Simulation summary

| crystal | space group | case | method | result |
|---|---|---|---|---|
| G-phase MnAl12 | - | 20 GPa | OFR2 | density of states within about 0.4 eV of the Fermi energy 0.232 states/eV per atom |
| HfZr2TiO8 | C222 | -1.5% biaxial strain in the (010) plane | PBEsol | frequency of the lowest Γ-point optical mode (negative values denote imaginary frequencies) 57.96 cm^-1; average ε_∞ 4.842; orientationally averaged refractive index in the long-wavelength limit 2.201 |
| CrTa2Se4 | C2/m | - | PBEsol | D_calc 9.206 g cm⁻³; avg. NN distance r_NN 2.546 angstrom; unit-cell edge length a 13.49 angstrom; unit-cell edge length b 3.455 angstrom; c lattice constant 6.259 angstrom; lattice parameter β (conventional cell) 115.5 degrees |
| TiMoReSe6 | Cm | biaxial ε_∥ = -1.2%, (010) plane | rev-vdW-DF2 | density of states within about 0.2 eV of the Fermi energy 0.272 states/eV per atom; total energy per atom referenced to zero strain 2.258 meV/atom; mean in-plane stress σ_∥ (positive = tensile) -1.401 GPa |